Crystal & Symmetry & Case & Method & Remark & Isotropic ⁶⁹Ga hyperfine coupling a [MHz] & Axial ⁶⁹Ga hyperfine coupling b (A∥ = a + 2b) [MHz] \\
\hline
wurtzite GaN & #186 & complex of substitutional P on the N site and substitutional Be on the Ga site, charge 0, spin 1/2, about Cs symmetry, nucleus: Ga with 4 N at 1.94 to 1.95 Å, 4.77 Å from the atom with the most spin, mean of 2 alike & PBEsol on HSE06 geometries & the isotropic part lacks core polarization & 22.4 & 5.66 \\